Mg2RhTe (space group Cmcm) | r2SCAN meta-GGA | bulk resistivity times mean free path along the axis where the product is largest: 37.2 ×10⁻¹⁶ Ω m²
Sc3Rh2Ge3 (space group Cmcm) | r2SCAN meta-GGA | bulk resistivity times mean free path along the axis where the product is largest: 42.5 ×10⁻¹⁶ Ω m²
In3Ga2Sn4 (space group C2/c) | r2SCAN meta-GGA | bulk resistivity times mean free path along the axis where the product is largest: 30.0 ×10⁻¹⁶ Ω m²
Ca2Pd4Ga3Ge (space group P-4m2) | r2SCAN meta-GGA | bulk resistivity times mean free path along the axis where the product is largest: 24.5 ×10⁻¹⁶ Ω m²
RuIr2Cu (space group P4/mmm) | r2SCAN meta-GGA | bulk resistivity times mean free path along the axis where the product is largest: 8.78 ×10⁻¹⁶ Ω m²
MnFe5Pt6 (space group Cmmm) | r2SCAN meta-GGA | bulk resistivity times mean free path along the axis where the product is largest: 15.4 ×10⁻¹⁶ Ω m²
TaZn2Ga (space group P4/mmm) | r2SCAN meta-GGA | bulk resistivity times mean free path along the axis where the product is largest: 17.4 ×10⁻¹⁶ Ω m²
ScCo6P4 (space group P-6m2) | r2SCAN meta-GGA | bulk resistivity times mean free path along the axis where the product is largest: 795 ×10⁻¹⁶ Ω m²
Sr4Ga2Si5 (space group P2/m) | r2SCAN meta-GGA | bulk resistivity times mean free path along the axis where the product is largest: 34.2 ×10⁻¹⁶ Ω m²
Rh5PtZn6 (space group Cmmm) | r2SCAN meta-GGA | bulk resistivity times mean free path along the axis where the product is largest: 9.82 ×10⁻¹⁶ Ω m²
YPt2Zn5 (space group Immm) | r2SCAN meta-GGA | bulk resistivity times mean free path along the axis where the product is largest: 18.2 ×10⁻¹⁶ Ω m²
Ba3Ag5 (space group Cmcm) | r2SCAN meta-GGA | bulk resistivity times mean free path along the axis where the product is largest: 38.6 ×10⁻¹⁶ Ω m²
Y2MgAg5 (space group I4/mmm) | r2SCAN meta-GGA | bulk resistivity times mean free path along the axis where the product is largest: 18.5 ×10⁻¹⁶ Ω m²
Mg3In2Sn6 (space group P-1) | r2SCAN meta-GGA | bulk resistivity times mean free path along the axis where the product is largest: 17.4 ×10⁻¹⁶ Ω m²
Ni2Pd8Cu (space group C2/m) | r2SCAN meta-GGA | bulk resistivity times mean free path along the axis where the product is largest: 14.4 ×10⁻¹⁶ Ω m² | current spin polarisation P: 45 %
hexagonal Laves phase HoMg2 | r2SCAN meta-GGA | bulk resistivity times mean free path along the axis where the product is largest: 18.1 ×10⁻¹⁶ Ω m²